{"compound": "Sn₂VS₆", "system": "isolated sheet", "method": "PBE", "work function [eV]": 6.02}
{"compound": "AlAuAg₂", "space_group": "#156", "system": "under an applied pressure of 2.5 GPa", "method": "r2SCAN", "lattice constant a [Å]": 2.941, "lattice constant c [Å]": 8.835, "density [g/cm³]": 11.03, "mean distance to the nearest neighbour [Å]": 2.719, "mean distance from the Au site to its 12 nearest neighbours [Å]": 2.860}
{"compound": "AgRb₂SbO₄", "space_group": "#11", "method": "HSE06@PBE", "calculated smallest direct gap [eV]": 2.630}
{"compound": "CsTlBr3", "space_group": "Pm-3m", "system": "+3% uniaxial strain along [110]", "method": "PBE", "volume [Å³ per atom]": 40.9}
{"compound": "Nb₂HfCN₂", "space_group": "#156", "system": "+6.75% shear, axes [1-100] and [0001]", "method": "r2SCAN", "density of states within about 0.2 eV of the Fermi level [states/eV per atom]": 0.387, "energy relative to the unstrained cell [meV/atom]": 34.05, "shear stress [GPa]": 14.44}
{"compound": "hexagonal NiSe", "space_group": "#194", "method": "LDA", "remark": "doubtful: it includes the strain energy of another functional's geometry", "formation energy [eV per atom]": -0.28, "lab value": "NiSe (phase not stated): formation enthalpy -14.1 kcal/mol (298 K)"}
{"compound": "GaB₂N₂P", "space_group": "#38", "method": "LDA", "electron effective mass [electron masses]": 0.34}
{"compound": "Sn₂CaBaO₆", "space_group": "#123", "method": "MACE-MPA-0 (machine-learned potential)", "bulk modulus [GPa]": 142}